When the reaction Ru(chd)(CO)3* → Ru(cyclo[CH2CHCHCHCHCH])(CO)3* + H* on Al-terminated RuAl(100) precovered with 1.2 chd per nm² (1.61 nm² cell, chd: 1,3-cyclohexadiene) is calculated with RPBE//rev-vdW-DF2 (remark: any barrier to entering the layer is left out), the energy of the transition state relative to the gas-phase reactant is 1.82 eV. When F⁻-assisted H2O2 oxidation of the Si–H bond in Si(SiH3)F2-H in water (Si cluster model) (3 additional explicit water molecules, 1 M preassociated etchant, stepwise oxidation) is calculated with LC-ωPBE-D3(BJ)/SMD//B3LYP-D4 (remark: this method missed its lab check), the Gibbs energy of the reactant complex relative to the separated reactants (25 °C) is 18.8 kJ/mol, the Gibbs energy of the first transition state relative to the separated reactants (Si-O forms and H transfer, 25 °C) is 25.0 kJ/mol, the Gibbs energy of the intermediate relative to the separated reactants (adduct, 25 °C) is 5.7 kJ/mol, the Gibbs energy of the second transition state relative to the separated reactants (Si-F forms, H-O forms, Si-H breaks, O-O breaks and H transfer, 25 °C) is 82.5 kJ/mol and the Gibbs energy of the product complex relative to the separated reactants (25 °C) is -469.7 kJ/mol.